compound	system	functional	remark	result
hydroxyl-covered wurtzite-type ZnO(0001) bearing 5.6 bridge-bonded OH groups per square nanometer	surface Zn atom (bonded to 3 O, and to O of the adsorbate; 1.4 Å below the adsorbate-free surface's top heavy atom) beside the adsorbed product of the step OH* + CF3COOH → O2CCF3* + H2O, surface coverage 0.92 nm⁻²	r²SCAN ΔSCF on r²SCAN+rVV10 geometries	its lab check passed, but had no case like this; the slab has an unscreened polarization field; the slab's own field lowers the top's lines by roughly 0.2 eV against the substrate's; the product may have lower forms	Zn 2p3/2 chemical shift referenced to the substrate's own Zn 2p3/2 line 0.16 eV; initial-state Zn 2p3/2 chemical shift referenced to the substrate signal 0.00 eV
amorphous InGaZnO4 with a surface OH density of 6.9 nm⁻²	surface Zn atom (bonded to 4 O, and to Cl of the adsorbate; 3.4 Å below the adsorbate-free surface's top heavy atom) beside intact adsorbed SiCl4, surface coverage 0.86 nm⁻²	HSE06 ΔSCF on r²SCAN+rVV10 geometries	its lab check passed, but had no case like this; one small patch, and a learned potential made the glass; the surface is metastable, as it has a lower form; at best metastable, as a reacted form is lower	Zn 2p3/2 chemical shift referenced to the substrate's own Zn 2p3/2 line 0.25 eV